Calculated properties

Q: What does LDA give for KNaH2 in P4/mmm?
A: The lattice constant a is 3.647 Å, the lattice constant c is 5.150 Å, the density is 1.554 g/cm³, the mean distance to the nearest neighbour is 2.575 Å, the shortest distance from Na to its first shell of neighbours is 2.575 Å and the longest distance from Na to its first shell of neighbours is 2.579 Å.

Q: What does GGA-PBEsol give for HfZrN in Cmmm?
A: The lattice constant a is 7.482 Å, the lattice constant b is 7.602 Å, the lattice constant c is 3.249 Å, the density is 10.20 g/cm³, the mean distance to the nearest neighbour is 2.227 Å and the shortest distance from Zr to its first shell of neighbours is 2.246 Å.

Task: estimate the r2SCAN+D3(BJ) result for Hf4S5SeTe2 in P3m1 (at 2 GPa).
Answer: lattice constant a 3.583 Å, lattice constant c 24.98 Å, density 7.228 g/cm³, mean distance to the nearest neighbour 2.605 Å and mean distance from the Hf site to its 6 nearest neighbours 2.642 Å

Q: What does GGA-PBE give for CaF2-type NiSi2?
A: The lattice constant a is 5.443 Å, the density is 4.731 g/cm³, the mean distance to the nearest neighbour is 2.357 Å and the shortest distance from Ni to another atom is 2.357 Å.
Measurements on it find a = 5.395 Å (fluorite) and a density of 4.83 g/cm³ (cubic, 298 K).

Q: What does rev-vdW-DF2 give for Ge2Ga2O5 in P-3m1 (at 0.5 GPa)?
A: The lattice constant a is 3.100 Å, the lattice constant c is 12.76 Å, the density is 5.703 g/cm³, the mean distance to the nearest neighbour is 2.130 Å, the shortest distance from O to its first shell of neighbours is 1.920 Å and the longest distance from O to its first shell of neighbours is 2.340 Å.

Task: estimate the GGA-PBE result for hexagonal Ni2In in P63/mmc.
Answer: lattice constant a 4.320 Å, lattice constant c 5.258 Å, density 9.075 g/cm³, mean distance to the nearest neighbour 2.539 Å, shortest distance from In to its first shell of neighbours 2.494 Å and longest distance from In to its first shell of neighbours 2.819 Å
Measurements on Ni2In (P63/mmc) find a = 4.18, c = 5.13 Å (B82).

Q: What does r²SCAN give for TaW3Ag in Cm (-2% uniaxial strain along [001])?
A: The lattice constant a is 13.45 Å, the lattice constant b is 4.604 Å, the lattice constant c is 2.663 Å, the density is 17.06 g/cm³, the mean distance to the nearest neighbour is 2.663 Å and the shortest distance from Ag to its first shell of neighbours is 2.663 Å.

Q: What does PBE+U give for RbNiPbO4 in Pnma?
A: The lattice constant a is 7.839 Å, the lattice constant b is 6.479 Å and the lattice constant c is 9.779 Å.